{"compound": "acetic acid adsorbed on hydroxylated hexagonal La2O3(0001), with 10.0 OH per nm²", "system": "molecular adsorbate, areal density 0.83 nm⁻²", "method": "r²SCAN+rVV10", "remark": "one of several forms of this termination; the surface is metastable, as it has a lower form; at best metastable, as a reacted form is lower in r2SCAN+rVV10; a bond of the surface opens", "shortest bond from adsorbate O to surface La [Å]": 2.55, "shortest bond from adsorbate C to surface O [Å]": 1.54, "shortest hydrogen bond (O-H···O, from the adsorbate's H to the acceptor) [Å]": 1.57, "largest change in C-O bond length on adsorption [Å]": 0.127, "largest change in O-H bond length on adsorption [Å]": 0.041, "largest change in C-C bond length on adsorption [Å]": 0.030}